1. LaIn3 in Pm-3m, in the LuIn3 lattice: DFT-PBE (remark: doubtful) N(E) within ~0.2 eV of E_F 0.501 states/eV per atom, average band velocity magnitude at E_F 5.784 10⁵ m/s
2. fluorite-type PtGa2 in Fm-3m, -0.8% equibiaxial strain in (001): vdW-DF-cx N(E) within ~0.2 eV of E_F 0.409 states/eV per atom, average band velocity magnitude at E_F 10.04 10⁵ m/s, strain energy per atom 0.421 meV/atom, mean in-plane stress σ_∥ (positive = tensile) -0.566 GPa
3. Fe3PdNi2 in C2/m: DFT-r2SCAN N(E) within ~0.2 eV of E_F 0.694 states/eV per atom, DOS spin polarization near E_F -62.40 %, max. atomic spin moment m_s 2.993 μB
4. Mn3Co4Ni in Amm2: revPBE N(E) within ~0.2 eV of E_F 1.611 states/eV per atom